{"formula": "bulk diffusion of Pd in fcc Cu", "xc": "GGA-PBEsol", "remark": "the same calculation in r2SCAN missed its lab check", "energy of substitutional Pd relative to the lowest-energy Pd configuration there [eV]": 0.00, "energy of the Pd–vacancy complex on Cu sites above the most stable Pd configuration there [eV]": 1.23}